DFT results

Crystal & Symmetry & Case & Functional & Wavenumber of the lowest-lying optical phonon at the Brillouin zone centre (negative if imaginary) [1/cm] \\
\hline
Sc2CF2 MXene & P-3m1 & on the lattice of In2CF2 & rVV10 & 117.4 \\
δ′-NbN & - & - & SevenNet-l3i5 (machine-learned potential) & 155.7 \\
rhombohedral Na$_3$HgF$_6$ & R3 & pressure: 8 GPa & PET-MAD-S 1.6 (machine-learned potential) & 110.2 \\
stannite Cu$_2$HgSiTe$_4$ & - & +1.6% strain along the [100] axis, no transverse cell relaxation & PET-OMat-S (machine-learned potential) & 32.16 \\